## MnNi3Co3Pt (P4mm)
DFT-PBEsol results
net magnetic moment: 1.3 μB/atom

## Mo4IrCoSi2 (P-4m2)
DFT (LDA) results
net magnetic moment: 0.1 μB/atom